Computed values

We ran MACE-MPA-0 (machine-learned potential) on CaIn2GeO6 [R-3] (R-3 order with 20% unlike pairs) and found that its formation energy from the elements is -2.00 eV atom⁻¹.
We ran r²SCAN on Ba6Pt5O15 [R32] and found that its formation energy from the elements is -1.79 eV atom⁻¹.
We ran r²SCAN+rVV10 on YCo2NiGa4 [R-3m] and found that its formation energy from the elements is -0.37 eV atom⁻¹.
When La2ZrSn2 [Immm, no. 71] is calculated with r²SCAN+D3(BJ)-ATM, the formation energy from the elements is -0.68 eV atom⁻¹.
We ran TPSS on KTlAu2I4 [I222, no. 23] (remark: doubtful: it includes the strain energy of another functional's geometry) and found that its formation energy from the elements is -0.58 eV atom⁻¹.
When Sc2ZrNiCu2Ga3 [Ima2] is calculated with HSE (remark: doubtful: it includes the strain energy of another functional's geometry), the formation energy from the elements is -0.59 eV atom⁻¹.
We ran GGA-PBEsol on Cs2Ba2PAs [P4mm, no. 99] and found that its formation energy from the elements is -0.73 eV atom⁻¹.
We ran r²SCAN on BaCoBi2 [Cmcm, no. 63] (spins ferromagnetic) and found that its formation energy from the elements is -0.39 eV atom⁻¹.
When RuAgCo2Al4 [I4/mmm, no. 139] is calculated with RPA@r²SCAN, the formation energy from the elements is -0.41 eV atom⁻¹.
We ran GGA-PBEsol on HfNb2Cu [P4/mmm] and found that its formation energy from the elements is 0.11 eV atom⁻¹.
When Pt5Cu [Cmmm, no. 65] is calculated with HSE (remark: doubtful: it includes the strain energy of another functional's geometry), the formation energy from the elements is -0.14 eV atom⁻¹.
When Mn3N2 [I4/mmm] is calculated with r²SCAN (remark: doubtful: it includes the strain energy of another functional's geometry), the formation energy from the elements is -0.22 eV atom⁻¹. Experiment gives it a formation enthalpy of -204.2 kJ/mol (tetragonal).
When CdHg3Zn4Se8 [P3m1, no. 156] is calculated with HSE, the formation energy from the elements is -0.62 eV atom⁻¹.
When Sr2Ni2Al [Immm, no. 71] is calculated with MACE-MPA-0 (machine-learned potential), the formation energy from the elements is -0.19 eV atom⁻¹.
When Ta2V2CrRh [P-1] is calculated with GGA-PBEsol, the formation energy from the elements is -0.14 eV atom⁻¹.
We ran MACE-MPA-0 (machine-learned potential) on Sc4Au3Cu [P4/mmm, no. 123] and found that its formation energy from the elements is -0.67 eV atom⁻¹.